HSE06 predicts that tetragonal Co4MgGe6 (I-42m) (remark: doubtful: it includes the strain energy of another functional's geometry) has an E_form of -0.06 eV/atom. MS1 gives orthorhombic IrTa (Pmma) (remark: doubtful: it includes the strain energy of another functional's geometry) an E_form of -0.60 eV/atom. HSE06 predicts that Li6AsPS2Se6 (Cm) has an E_form of -0.88 eV/atom. r2SCAN predicts that triclinic WTa (P-1) has an E_form of -0.07 eV/atom. r2SCAN gives monoclinic SnIn2Au3 (P21/m) (remark: doubtful: it includes the strain energy of another functional's geometry) an E_form of -0.16 eV/atom. HSE06 gives Hf2Mn3Ge (P63/mmc) (remark: doubtful: it includes the strain energy of another functional's geometry) an E_form of 0.16 eV/atom. r2SCAN gives trigonal GeSeO (P31) an E_form of -0.91 eV/atom. mBEEF predicts that rhombohedral PbBaF6 (R-3) (remark: doubtful: it includes the strain energy of another functional's geometry) has an E_form of -2.93 eV/atom. PET-MAD-S 1.6+D3(BJ) (machine-learned potential) gives NaIrS2 (P-3m1) an E_form of -0.93 eV/atom. LDA gives Ti4CoSn (P4/mcc) (remark: doubtful: it includes the strain energy of another functional's geometry) an E_form of -0.20 eV/atom. HSE06 predicts that cubic Ca2NF (Fd-3m) has an E_form of -2.06 eV/atom. r2SCAN gives rhombohedral AlIn6P2As5 (R3m) an E_form of -0.41 eV/atom. r²SCAN+D3(BJ) predicts that cubic AlRuCaBaO6 (F-43m) (remark: not the ground state) has an E_form of -2.57 eV/atom. HSE06 predicts that rhombohedral Y2LaB6 (R-3m) has an E_form of -0.46 eV/atom. MACE-MPA-0 (machine-learned potential) predicts that TaRuCo2 (I4/mmm) has an E_form of -0.15 eV/atom. PET-OMat-S (machine-learned potential) gives Sr2Cu2Zn (Immm) an E_form of -0.12 eV/atom. r2SCAN predicts that trigonal PbAlTi6 (P-3m1) has an E_form of -0.21 eV/atom. rVV10 predicts that a nanosheet of monoclinic ordered HfS1.4Se0.6 (Cm) (1 monolayer) has an E_form of -1.48 eV/atom. HSE06 gives PdNiGe2 (P21/m) (remark: doubtful: it includes the strain energy of another functional's geometry) an E_form of -0.44 eV/atom. LDA gives monoclinic Nb2ZrTe6 (C2/m) (remark: doubtful: it includes the strain energy of another functional's geometry) an E_form of -0.56 eV/atom. r2SCAN gives TiRu3RhAl3 (P4mm) an E_form of -0.86 eV/atom. r2SCAN gives hexagonal NbSc2B6 (P6/mmm) an E_form of -0.95 eV/atom. PET-OMat-S (machine-learned potential) gives tetragonal CuCo2Zr2 (P4/mbm) an E_form of -0.25 eV/atom. r2SCAN predicts that monoclinic SnMgGe2O7 (C2) has an E_form of -2.04 eV/atom.